Computed values

Crystal; Space group; Method; Enthalpy of mixing ΔH_mix from the I41/a end members LuVO4 and InVO4 [meV atom⁻¹]
V2InLuO8; I-4, No. 82; optB86b-vdW; 2.123